DFT results

Crystal & Symmetry & Case & Method & Net spin moment of the cell [μB] & Largest spin moment on one atom [μB] \\
\hline
α-tellurium dioxide & P4_12_12 & substitutional Br on the O site, sublattice concentration 1/16 & r2SCAN+D3(BJ) & 1 & 0.160 \\